We ran r2SCAN+rVV10 with HSE06 band edges on P4/nmm WO3(001) on I-4 ZnGa2S4(100) and found that its valence band offset ΔE_v (positive if lower in ZnGa2S4) is -0.897 eV and its conduction band offset ΔE_c (positive if lower in ZnGa2S4) is -2.80 eV.

We ran r2SCAN+rVV10 with HSE06 band edges on a CsPbCl3 (100) [Pm-3m]/Ge (100) [Fd-3m] heterostructure and found that its valence band offset ΔE_v (positive if lower in Ge) is -2.26 eV and its conduction band offset ΔE_c (positive if lower in Ge) is -1.38 eV.

When tetragonal cadmium beryllium sulfide (CdBeS2) [I-42d] is calculated with r²SCAN, the G is 35 GPa and the Young's modulus (Y) is 91 GPa.

When Ca2Pt3O8 (0001) [R-3m] with a KLaO2 (0001) [R-3m] overlayer is calculated with r2SCAN+rVV10, the work of separation is 1.04 J/m2, the shortest interatomic distance across the interface is 2.36 Å and the interface dipole is -3.17 eV.

When a CeO2 (110) [Fm-3m]/Sr3V2O8 (01-12) [R-3m] heterostructure is calculated with r2SCAN+rVV10 with HSE06 band edges, the valence band offset ΔE_v (positive if lower in Sr3V2O8) is 0.738 eV and the conduction band offset ΔE_c (positive if lower in Sr3V2O8) is -1.02 eV.

When Fm-3m SrO(100) on I-4 ZnAl2Te4(100) is calculated with r2SCAN+rVV10, the work of separation is 0.230 J/m2, the shortest interatomic distance across the interface is 2.19 Å and the interface dipole is -1.33 eV.

We ran r2SCAN+rVV10 with HSE06 band edges on an YScO3 (001) [Pnma]/InSb (110) [F-43m] heterostructure and found that its valence band offset ΔE_v (positive if lower in InSb) is -2.92 eV and its conduction band offset ΔE_c (positive if lower in InSb) is 3.30 eV.

When LuN (100) [Fm-3m] with a BaAu2P4 (001) [Fddd] overlayer is calculated with r2SCAN+rVV10, the shortest interatomic distance across the interface is 1.75 Å.